DFT results

Calculations on the reaction Ru(tmm)(CO)3 → Ru(CO)3* + tmm* (Ru(tmm)(CO)3 = tricarbonyl(trimethylenemethane)ruthenium) at a full inhibitor layer of butanoic acid (bound by nPrCOOH → C4H7O2* + ½ H2; 6.1 per nm²), less one molecule per cell, on bare Cu(111) (1.48 nm² cell, gas at 10 Pa) with transition-state theory on r2SCAN+rVV10 (remark: not checked against measurements; an unconfirmed saddle; the inhibitors move aside, over an unknown barrier; with estimated vibrations) yield a Arrhenius activation energy of the reaction from the adsorbed state (250 °C) of 1.98 eV, a log10 of the prefactor of the reaction from the adsorbed state in s⁻¹ (250 °C) of 13.3, a log10 of the rate constant of the reaction from the adsorbed state in s⁻¹ (250 °C) of -5.8, a log10 of the reverse rate constant in s⁻¹ (250 °C) of 5.7 and a log10 of the forward rate per site in s⁻¹, ignoring the reverse reaction (250 °C) of -15.5. With transition-state theory on rev-vdW-DF2//r2SCAN+rVV10, we obtain for the reaction InCp → In* + C5H5* (InCp = (cyclopentadienyl)indium) at a full inhibitor layer of aniline (bound by aniline → C6H6N* + ½ H2; 2.6 per nm²), less one molecule per cell, on bare Mo(110) (1.54 nm² cell, gas at 10 Pa) (remark: not checked against measurements; with estimated vibrations) a Arrhenius activation energy of the reaction from the adsorbed state (250 °C) of 0.52 eV, a log10 of the rate constant of the reaction from the adsorbed state in s⁻¹ (250 °C) of 8.2, a log10 of the reverse rate constant in s⁻¹ (250 °C) of 8.0 and a log10 of the forward rate per site in s⁻¹, ignoring the reverse reaction (250 °C) of 4.2. With transition-state theory on rev-vdW-DF2//r2SCAN+rVV10, we obtain for the reaction Si-H* + MoCl5 → Si-Cl* + MoHCl4 at a full inhibitor layer of butanethiol (bound by BuSH + NH2* → C4H9S* + NH3; 3.4 per nm²), less one molecule per cell, on Si(100)-(2×1):NH2,H (one pair per dimer, NH2 confined to one side of the dimer row) (surface cell area 1.18 nm², p = 10 Pa) (remark: not checked against measurements; an electron may have moved between the precursor and the surface; with estimated vibrations) a Arrhenius activation energy of the reaction from the adsorbed state (400 °C) of 0.95 eV, a log10 of the rate constant of the reaction from the adsorbed state in s⁻¹ (400 °C) of 6.3, a log10 of the reverse rate constant in s⁻¹ (400 °C) of 9.3 and a log10 of the reaction probability per collision (400 °C) of -3.9. With transition-state theory on optB88-vdW//r2SCAN+rVV10, we obtain for the reaction HfCp(NMe2)3 → C11H22HfN3* + H* (by C-H scission; HfCp(NMe2)3 = (cyclopentadienyl)tris(dimethylamido)hafnium) at a full inhibitor layer of aniline (bound by aniline → C6H6N* + ½ H2; 2.7 per nm²) on bare W(110) (1.48 nm² cell, gas at 10 Pa) (remark: not checked against measurements; with estimated vibrations) a Arrhenius activation energy of the reaction from the adsorbed state (250 °C) of 1.19 eV, a log10 of the rate constant of the reaction from the adsorbed state in s⁻¹ (250 °C) of -3.2 and a log10 of the reaction probability per collision (250 °C) of -12.6. With transition-state theory on r2SCAN+rVV10, we obtain for the reaction SiH3(NSi2H6) → SiH2(NSi2H6)* + H* at a full inhibitor layer of butanethiol (bound by BuSH → C4H9S* + ½ H2; 5.6 per nm²), less one molecule per cell, on bare (100) face of TiN (surface cell area 1.78 nm², p = 10 Pa) (remark: not checked against measurements; its electronic state is in doubt; the reference layer relaxed to a lower form; with estimated vibrations) a Arrhenius activation energy of the reaction from the adsorbed state (250 °C) of 1.41 eV, a log10 of the prefactor of the reaction from the adsorbed state in s⁻¹ (250 °C) of 8.5 and a log10 of the rate constant of the reaction from the adsorbed state in s⁻¹ (250 °C) of -5.1. With transition-state theory on HSE06-D3(BJ)//r2SCAN+rVV10, we obtain for the reaction N-H* + Hf(NMe2)4 → N-Hf(NMe2)3* + HNMe2 (Hf(NMe2)4 = tetrakis(dimethylamido)hafnium) on β-Si3N4(0001) with 6.0 Si-H/nm² and 6.0 NH/nm² (surface cell area 1.50 nm², p = 10 Pa) (remark: r2SCAN+rVV10 missed its lab check on sticking probabilities) a Arrhenius activation energy of the reaction from the adsorbed state (250 °C) of 1.01 eV, a log10 of the rate constant of the reaction from the adsorbed state in s⁻¹ (250 °C) of 0.3, a log10 of the reverse rate constant in s⁻¹ (250 °C) of 12.0 and a log10 of the reaction probability per collision (250 °C) of -12.1. With transition-state theory on optB88-vdW//r2SCAN+rVV10, we obtain for the reaction Hf(NMe2)4 → C8H23HfN4* + H* (by C-H scission; Hf(NMe2)4 = tetrakis(dimethylamido)hafnium) at a full inhibitor layer of pentanenitrile (bound by BuCN → C5H8N* + ½ H2; 2.5 per nm²), less one molecule per cell, on clean Ru(0001) surface (surface cell area 1.57 nm², p = 10 Pa) (remark: not checked against measurements; a higher saddle may lie on the way; an unconfirmed saddle; with estimated vibrations) a Arrhenius activation energy of the reaction from the adsorbed state (250 °C) of 0.50 eV, a log10 of the rate constant of the reaction from the adsorbed state in s⁻¹ (250 °C) of 8.3 and a log10 of the reaction probability per collision (250 °C) of 0.0. Calculations on the reaction O-H* + Hf(MeCp)2Me(OMe) → O-Hf(MeCp)2Me* + MeOH (Hf(MeCp)2Me(OMe) = methoxo(methyl)bis(methylcyclopentadienyl)hafnium) at a full inhibitor layer of ethanol (bound by EtOH + OH* → C2H5O* + H2O; 5.9 per nm²) on amorphous HfO2 surface bearing 6.7 OH groups per nm² (surface cell area 1.19 nm², p = 10 Pa) with transition-state theory on r2SCAN+rVV10 (remark: not checked against measurements; a surface atom is drawn up, over an unknown barrier; an unconfirmed saddle; one patch of a glass that a learned potential made; with estimated vibrations) yield a Arrhenius activation energy of the reaction from the adsorbed state (250 °C) of 2.90 eV, a log10 of the prefactor of the reaction from the adsorbed state in s⁻¹ (250 °C) of 10.8, a log10 of the rate constant of the reaction from the adsorbed state in s⁻¹ (250 °C) of -17.1, a log10 of the reverse rate constant in s⁻¹ (250 °C) of 5.2 and a log10 of the reaction probability per collision (250 °C) of -28.8. With transition-state theory on rev-vdW-DF2//r2SCAN+rVV10, we obtain for the reaction O-H* + Cu(hfac)2 → O-Cu(hfac)* + Hhfac (Cu(hfac)2 = bis(hexafluoroacetylacetonato)copper) on amorphous SiO2 surface bearing 4.1 OH groups per nm² (surface cell area 2.90 nm², p = 10 Pa) (remark: this method missed its lab check on sticking probabilities; one patch of a glass that a learned potential made; the slab has a lower form) a Arrhenius activation energy of the reaction from the adsorbed state (250 °C) of 0.78 eV, a log10 of the rate constant of the reaction from the adsorbed state in s⁻¹ (250 °C) of 4.4 and a log10 of the reaction probability per collision (250 °C) of -5.0. With transition-state theory on optB88-vdW//r2SCAN+rVV10, we obtain for the reaction Hf(NMe2)4 → C8H23HfN4* + H* (by C-H scission, on the surface's metal atoms; Hf(NMe2)4 = tetrakis(dimethylamido)hafnium) at a full inhibitor layer of aniline (bound by aniline → C6H6N* + ½ H2; 3.9 per nm²) on bare cubic TaN(100), distorted (1.54 nm² cell, gas at 10 Pa) (remark: not checked against measurements; from a constrained structure, not a true saddle; its electronic state is in doubt; the ideal slab's distortion is peculiar to this cell; with estimated vibrations) a Arrhenius activation energy of the reaction from the adsorbed state (250 °C) of 2.56 eV, a log10 of the rate constant of the reaction from the adsorbed state in s⁻¹ (250 °C) of -18.1 and a log10 of the reaction probability per collision (250 °C) of -28.9. With transition-state theory on r2SCAN+rVV10, we obtain for the reaction Ru(chd)(CO)2* + H2 → Ru(chd)(CO)2(H2) (which leaves the surface) on amorphous Al2O3 at an OH density of 7.2 per nm² with adsorbed Ru(chd)(CO)2*, formed by loss of CO from Ru(chd)(CO)3 (surface cell area 1.11 nm², p = 10 Pa) (remark: not checked against measurements; one patch of a glass that a learned potential made; the saddle may be that of another motion; the slab has a lower form) a Arrhenius activation energy of the reaction from the adsorbed state (250 °C) of 0.73 eV, a log10 of the prefactor of the reaction from the adsorbed state in s⁻¹ (250 °C) of 12.5, a log10 of the rate constant of the reaction from the adsorbed state in s⁻¹ (250 °C) of 5.4, a log10 of the reverse rate constant in s⁻¹ (250 °C) of 8.3 and a log10 of the reaction probability per collision (250 °C) of -7.6. Calculations on the reaction O-H* + HfCp2Cl2 → O-Hf(C5H5)2Cl* + HCl (HfCp2Cl2 = dichlorobis(cyclopentadienyl)hafnium) on disordered RuO2 layer on Ru(0001), with 3.8 OH per nm² (a model of ruthenium's native oxide) (1.57 nm² cell, gas at 10 Pa) with transition-state theory on optB88-vdW//r2SCAN+rVV10 (remark: r2SCAN+rVV10 missed its lab check on sticking probabilities; a lower path may exist; includes a rearrangement of the surface; its electronic state is in doubt; one patch of a glass that a learned potential made) yield a Arrhenius activation energy of the reaction from the adsorbed state (250 °C) of 0.57 eV and a log10 of the rate constant of the reaction from the adsorbed state in s⁻¹ (250 °C) of 7.6. Calculations on the reaction [C4H9O3P]H* + HfCl4 → [C4H9O3P]HfCl3* + HCl at a full inhibitor layer of butylphosphonic acid (bound by BuPO3H2 → PC4H10O3* + ½ H2; 4.8 per nm²) on bare Pt(111) (1.67 nm² cell, gas at 10 Pa) with transition-state theory on r2SCAN+rVV10 (remark: not checked against measurements; from a constrained structure, not a true saddle; with estimated vibrations) yield a Arrhenius activation energy of the reaction from the adsorbed state (250 °C) of 0.74 eV, a log10 of the prefactor of the reaction from the adsorbed state in s⁻¹ (250 °C) of 13.1, a log10 of the rate constant of the reaction from the adsorbed state in s⁻¹ (250 °C) of 6.0 and a log10 of the reaction probability per collision (250 °C) of -2.4. With transition-state theory on ωB97M-V//r2SCAN+rVV10, we obtain for the reaction O-H* + HfCl4 → O-HfCl3* + HCl at a full inhibitor layer of (dimethylamino)trimethylsilane (bound by SiMe3(NMe2) + H* → SiC3H9* + C2H7N; 2.8 per nm²), less one molecule per cell, on OH-terminated wurtzite ZnO(0001) with a bridging hydroxyl density of 5.6 nm⁻² (surface cell area 1.44 nm², p = 10 Pa) (remark: not checked against measurements; from a constrained structure, not a true saddle; the polar slab has an unscreened field; the products lie above the transition state; with estimated vibrations) a Arrhenius activation energy of the reaction from the adsorbed state (250 °C) of 1.05 eV, a log10 of the rate constant of the reaction from the adsorbed state in s⁻¹ (250 °C) of 3.0 and a log10 of the reaction probability per collision (250 °C) of 0.0. Calculations on the reaction O-H* + Ru(tmm)(CO)3 → O-Ru(CO)3(tmm·H)* (Ru(tmm)(CO)3 = tricarbonyl(trimethylenemethane)ruthenium) at a full inhibitor layer of ethanol (bound by EtOH + OH* → C2H5O* + H2O; 3.4 per nm²), less one molecule per cell, on model native oxide of Mo: a-MoO3, 4.1 OH nm⁻² (surface cell area 1.46 nm², p = 10 Pa) with transition-state theory on optB88-vdW//r2SCAN+rVV10 (remark: not checked against measurements; a higher saddle may lie on the way; a structure isn't fully relaxed; from a constrained structure, not a true saddle; one patch of a glass that a learned potential made; with estimated vibrations) yield a Arrhenius activation energy of the reaction from the adsorbed state (250 °C) of 0.63 eV, a log10 of the rate constant of the reaction from the adsorbed state in s⁻¹ (250 °C) of 7.1, a log10 of the reverse rate constant in s⁻¹ (250 °C) of 2.1 and a log10 of the forward rate per site in s⁻¹, ignoring the reverse reaction (250 °C) of 1.4. With transition-state theory on rev-vdW-DF2//r2SCAN+rVV10, we obtain for the reaction [C2H5O]* + MoCl5 → Cl* + [C2H5O]MoCl4* at a full inhibitor layer of ethanol (bound by EtOH → C2H5O* + ½ H2; 5.4 per nm²), less one molecule per cell, on clean Co(0001) surface (surface cell area 1.47 nm², p = 10 Pa) (remark: not checked against measurements; from a constrained structure, not a true saddle; its electronic state is in doubt; the reference layer relaxed to a lower form; with estimated vibrations) a Arrhenius activation energy of the reaction from the adsorbed state (400 °C) of 1.24 eV, a log10 of the rate constant of the reaction from the adsorbed state in s⁻¹ (400 °C) of 3.9, a log10 of the reverse rate constant in s⁻¹ (400 °C) of -0.6 and a log10 of the forward rate per site in s⁻¹, ignoring the reverse reaction (400 °C) of 3.7. Calculations on the reaction O-H* + HfCp2Me2 → O-Hf(C5H5)2Me* + CH4 (HfCp2Me2 = bis(cyclopentadienyl)dimethylhafnium) on wurtzite CoO(0001) with 5.7 bridging OH per nm² (a model of cobalt's native oxide) (1.40 nm² cell, gas at 10 Pa) with transition-state theory on rev-vdW-DF2//r2SCAN+rVV10 (remark: this method missed its lab check on sticking probabilities; an approximate top, which may be no true saddle; the saddle covers only part of the step; this method nearly closes the oxide's gap) yield a Arrhenius activation energy of the reaction from the adsorbed state (250 °C) of 0.39 eV, a log10 of the rate constant of the reaction from the adsorbed state in s⁻¹ (250 °C) of 7.7, a log10 of the reverse rate constant in s⁻¹ (250 °C) of -6.1 and a log10 of the reaction probability per collision (250 °C) of -4.8.